{"formula": "AlGa3P2As2", "sg": "P-1, #2", "xc": "MS-B86bl", "remark": "doubtful: it includes the strain energy of another functional's geometry", "energy of mixing from Ga2PAs and Al2PAs in the P21/m structure [meV/atom]": -6.018}